Computed values

Sc3YSi6N8O6 [No. 8] | DFT-PBEsol (remark: doubtful: the cell and its end members may not have kept one structure) | energy of mixing from Y2Si3N4O3 and Sc2Si3N4O3 in the P-421m structure 0.294 meV/atom